Within LDA, Mg in Cu at 505 °C and +0.6 GPa (remark: positive pressure is hydrostatic tension) is found to have an exchange barrier of 0.325 eV, a solute's relaxation volume of 5.07 Å³, an attempt frequency of 6.17 THz and a log10 of the solute's D in cm²/s of -14.95.
BaCaPt (P4/nmm) was studied in r2SCAN+rVV10, where its density equals 6.73 g/cm³, its energy above competing phases equals 34 meV/atom, its cohesive energy equals 4.21 eV/atom and its states at Fermi level equals 0.41 per eV per atom.
Within r2SCAN ΔSCF with a full core hole, HO–Si–Si–F dimers is found to have a Si 2p shift of the right atom of 0.87 eV.
Within HSE06, with the vacuum from r2SCAN, the (01-12) surface of delafossite AgScO2 is found to have an ionisation energy by HSE06 at the most stable face of 6.15 eV and an electron affinity by HSE06 of 2.61 eV.
delafossite LaCuO2 (R-3m) was studied in r2SCAN+rVV10, where its energy of formation equals -2.52 eV per atom.
RbAlW2O8 (P-3m1) was studied in r2SCAN meta-GGA, where its energy of formation equals -2.56 eV per atom.
CaRu3B2 (P6/mmm) was studied in DFT (PBEsol), where its net moment equals 0.00 μB per atom.
Within PBEsol, MgO: MgO with 2 B and 1 N added, and 1 Mg and 1 O removed, in charge state +1, structure bf80e2 is found to have an energy from the start of 2.52 eV.
K2ThS3 (C2/m) was studied in HSE06 hybrid DFT, where its theoretical band gap equals 3.96 eV.
Within r2SCAN meta-GGA, Cs2ZnO2 (Ibam) is found to have a static permittivity of 13.7.
defect chalcopyrite HgAl2Te4 was studied in HSE06+D3, where its net moment equals 0.00 μB per atom.
Within r2SCAN+rVV10, KGaBr4 (P212121) is found to have an energy of formation of -1.35 eV per atom.